{"formula": "hexagonal LaRh3Ga2", "sg": "P6/mmm, hexagonal", "case": "neutral missing lanthanum atom, 36-atom cell", "xc": "DFT-PBEsol", "average DOS within approximately ±0.4 eV of the Fermi level [states/eV per atom]": 0.502}
{"formula": "monoclinic Sn3S2Se4", "sg": "C2/m, monoclinic", "case": "nanosheet, 1 layer", "xc": "DFT (LDA)", "E_form [eV/atom]": -0.32}
{"formula": "rhombohedral LaScP2", "sg": "R-3m, rhombohedral", "case": "(10-10) facet, 11.5 Å film", "xc": "DFT-HSE06", "calculated E_gap [eV]": 0.00}
{"formula": "orthorhombic Rb2ZrSb2", "sg": "Ibam, orthorhombic", "xc": "PET-OMat-S (machine-learned potential)", "bulk modulus [GPa]": 15}
{"formula": "TlZnCl3", "sg": "C2/m", "case": "(001) surface, 14.6 Å film", "xc": "DFT-r2SCAN", "ionization potential [eV]": 7.34}
{"formula": "tetragonal WNi9Sn2", "sg": "P4/mmm, tetragonal", "case": "zinc incorporated on the tin sublattice, 1 in 8", "xc": "DFT-r2SCAN", "substitution energy [eV]": -0.42}
{"formula": "tetragonal Sc2ZnAl", "sg": "P4/mmm, tetragonal", "case": "(110) facet, 7.0 Å film", "xc": "DFT-r2SCAN", "average nearest-neighbor distance [Å]": 2.873, "extent of the slab's atomic coordinates along the surface normal [Å]": 4.710, "shortest interatomic contact [Å]": 2.824}
{"formula": "orthorhombic BaIrIn4", "sg": "Pmma, orthorhombic", "case": "gallium incorporated on the indium sublattice (next to 2 Ir), 1 in 16", "xc": "DFT-HSE06", "average DOS within approximately ±0.4 eV of the Fermi level [states/eV per atom]": 0.296}
{"formula": "hexagonal Hf6ZrTi2", "sg": "P6/mmm, hexagonal", "case": "(10-10) facet, 8.4 Å film", "xc": "DFT-PBEsol", "average DOS within approximately ±0.2 eV of the Fermi level [states/eV per atom]": 1.222}
{"formula": "trigonal La2Pd6Sn", "sg": "P-3m1, trigonal", "case": "(10-11) facet, 3.9 Å film", "xc": "r2SCAN+D3(BJ)-ATM", "average DOS within approximately ±0.2 eV of the Fermi level [states/eV per atom]": 0.397}
{"formula": "Sr4Cu4SOSe2F4", "sg": "I4mm", "xc": "DFT-HSE06", "remark": "doubtful: the cell and its end members may not have kept one structure", "Sr2Cu2SSeF2–Sr2Cu2OSeF2 mixing energy (P4mm endmembers as reference) [meV per atom]": 2.947}
{"formula": "tetragonal MoRh4", "sg": "I4/m, tetragonal", "xc": "r2SCAN-L", "average DOS within approximately ±0.2 eV of the Fermi level [states/eV per atom]": 1.196}
{"formula": "cubic MgTaRu2", "sg": "Fm-3m, cubic", "case": "(110) facet, 8.8 Å film", "xc": "DFT (LDA)", "remark": "doubtful: it includes the strain energy of another functional's geometry", "γ_surf [J m-2]": 2.56}
{"formula": "trigonal V4Au2CN", "sg": "P-3m1, trigonal", "case": "(10-10) facet, 12.6 Å film", "xc": "DFT-PBEsol", "E_vac − EF [eV]": 3.83}
{"formula": "zinc-blende SiGe", "sg": "F-43m", "xc": "HSE03", "calculated widest band gap in the vicinity of the Fermi level [eV]": 1.048, "calculated energy gap between occupied and unoccupied states [eV]": 1.048, "experimental value": "Si0.5Ge0.5 (alloy, amorphous): optical gap 1.43 eV (film, hydrogenated a-Si,Ge:H, about 50 at.% Ge, magnetron sputtered, Tauc plot)"}
{"formula": "Ta2Fe3Ga", "sg": "P63/mmc", "case": "(10-10) surface, 12.5 Å film", "xc": "HSEsol", "average DOS within approximately ±0.2 eV of the Fermi level [states/eV per atom]": 0.565, "spin polarization P close to the Fermi level [%]": 21.04, "max. atomic spin moment ms [Bohr magnetons]": 3.270}
{"formula": "tetragonal TiHfCN", "sg": "P4/mmm, tetragonal", "case": "(110) facet, 6.6 Å film", "xc": "PET-OMat-S (machine-learned potential)", "γ_surf [J m-2]": 1.40}
{"formula": "monoclinic FePtNi2", "sg": "Pm, monoclinic", "xc": "r2SCAN+rVV10", "net magnetization [μ_B/atom]": 1.25}
{"formula": "CaZnIn4", "case": "(110)-oriented film, about 13 Å thick (on the ordered crystal's own axes), with Mg for the outermost Ca", "xc": "DFT-PBEsol", "E_vac − EF [eV]": 4.05}
{"formula": "orthorhombic Ba2CuGa7", "sg": "C222, orthorhombic", "case": "aluminum incorporated on the gallium sublattice (site 1 of 5), 1 in 21", "xc": "DFT-r2SCAN", "lattice parameter a [Å]": 6.343, "length of lattice vector b [Å]": 6.353, "unit-cell edge length c [Å]": 10.82, "mean distance between the dopant and its 4 nearest neighbours [Å]": 2.608, "ΔV/V (per-atom volumes) [%]": 0.113}
{"formula": "Ti3RuZn2", "sg": "P4/mmm", "case": "(110) surface, 10.9 Å film", "xc": "DFT-r2SCAN", "average DOS within approximately ±0.2 eV of the Fermi level [states/eV per atom]": 0.814}
{"formula": "monoclinic Rb3RhCl2F4", "sg": "C2/m, monoclinic", "xc": "DFT-PBEsol", "volume per atom [Å^3/atom]": 24.7}
{"formula": "orthorhombic Ga8P6AsSb", "sg": "Amm2, orthorhombic", "case": "neutral missing gallium atom (next to 1 As, 2 P and 1 Sb), 32-atom cell, from the pure elements", "xc": "DFT-r2SCAN", "formation energy E_f [eV]": 3.05}
{"formula": "AuSb2S2", "case": "Te substituting for Sb (5-fold site) in a sheet, 1 in 8", "xc": "DFT-PBEsol", "remark": "doubtful", "E_vac − EF [eV]": 4.54}
{"formula": "cubic TaW2Mo", "sg": "Fm-3m, cubic", "xc": "EAM (force field)", "volume per atom [Å^3/atom]": 16.3}
{"formula": "monoclinic Cd5HgSe4Te2", "sg": "Cm, monoclinic", "case": "bismuth incorporated on the tellurium sublattice (next to 3 Cd and 1 Hg), 1 in 6", "xc": "PBEsol+D3(BJ)", "remark": "doubtful: it includes the strain energy of another functional's geometry", "substitution energy [eV]": 1.63}
{"formula": "TaNi3", "sg": "R-3m", "case": "(0001) surface, 12.8 Å film", "xc": "HISS", "E_vac − EF [eV]": 5.07}
{"formula": "tetragonal ZrBi", "sg": "P4/nmm, tetragonal", "case": "neutral carbon at an interstitial site, 32-atom cell, Zr-rich", "xc": "AM05", "remark": "doubtful: it includes the strain energy of another functional's geometry", "formation energy E_f [eV]": 0.99}
{"formula": "orthorhombic RbKAu2S2", "sg": "Amm2, orthorhombic", "case": "silver incorporated on the gold sublattice, 25% Ag", "xc": "DFT-PBEsol", "calculated widest band gap in the vicinity of the Fermi level [eV]": 1.845, "calculated energy gap between occupied and unoccupied states [eV]": 1.845}
{"formula": "Ti2TaNbC2", "sg": "P3m1", "case": "Hf substituting for Ta (site 1 of 2), 25% Hf", "xc": "DFT-HSE06", "average DOS within approximately ±0.4 eV of the Fermi level [states/eV per atom]": 0.557}
{"formula": "Zr3Ti2Zn", "case": "(110)-oriented film, about 9 Å thick, with V for the outermost Ti", "xc": "HSE12s", "E_vac − EF [eV]": 3.95}
{"formula": "Co3ZnGa2", "sg": "P4/mmm", "xc": "SevenNet-0 (machine-learned potential)", "bulk modulus [GPa]": 178}